Simulation summary

We ran r2SCAN meta-GGA on MoBe4Cd3Sn8P16 (I-4, tetragonal) and found that its bulk modulus is 73 GPa.
We ran r²SCANh on Zn16Hf7RuO32 (C2/m, monoclinic) (remark: the magnetic order is undecided) and found that its magnetic moment is 0.04 μB per atom.
We ran r2SCAN meta-GGA on FeGa15Si16O48 (P31m) and found that its shear modulus is 77 GPa and its Young's modulus is 199 GPa.
When a Va(Se)^{0} center in InSb3Se6 (P21/m, monoclinic) is calculated with HSE06+D3, the change of the net moment by a vacancy is 0.00 μB.
We ran HSE06 hybrid DFT on CdInCrS4 (Imma) and found that its calculated least direct gap is 2.52 eV.
When perovskite LaPdO3 is calculated with r²SCANh, the density is 7.54 g/cm³ and the energy above competing phases is 60 meV/atom.
We ran r2SCAN meta-GGA on KBa2Al2F11 (I4/mmm, tetragonal) and found that its calculated band gap is 8.26 eV.
We ran r²SCAN+rVV10 on titanium trisulphide (P21/m, monoclinic) (NSP calculation) and found that its formation energy is -1.16 eV per atom.